Computed values

O-site C with added H close to the a-HfO$_2$/a-InGa$_3$Zn$_2$O$_8$ interface (distance from interface 1 into the amorphous InGa$_3$Zn$_2$O$_8$: 1.9 Å) was studied in HISS (remark: one site in one model; the glass itself may hold the carrier; the passivant doesn't stay bonded at the defect; includes a wider rearrangement of the stack; an unsure charge correction; its depth differs with its charge; the same calculation in HSE06 missed its lab check), where its (+7/+5) charge transition level above the a-InGa$_3$Zn$_2$O$_8$ VBM equals 3.20 eV. Within HISS, interstitial oxygen near the interface between amorphous Al$_2$O$_3$ and the underlying amorphous InGa$_3$Zn$_2$O$_8$ (6.9 Å deep in the amorphous InGa$_3$Zn$_2$O$_8$ measured from interface #2, number of bonds: 2 to O for charge +2 e, 1 to Ga and 2 to In for charge -2 e) (remark: one site in one model; a metastable level in HSE06; includes a wider rearrangement of the stack; the defect moves or rebonds away from this site; its depth differs with its charge; the same calculation in HSE06 missed its lab check) is found to have a (+1/-2) charge transition level above the a-InGa$_3$Zn$_2$O$_8$ VBM of 2.15 eV.